DFT results

The reaction AsH2* + H* → AsH* + H2(g) (elimination from an adsorbed fragment; the group's H leaves with the other site's H) at two bonded surface atoms (Si-AsH2 and Si-H) on Si(110) with all other surface sites terminated by H (periodic cell with a 1.25 nm² cross section) was studied in r2SCAN+rVV10 (remark: its k-points omit Γ, so the gap may be too wide), where its highest occupied level of the slab (before the step, relative to vacuum) equals -5.29 eV and its lowest unoccupied level of the slab (before the step, relative to vacuum) equals -3.23 eV.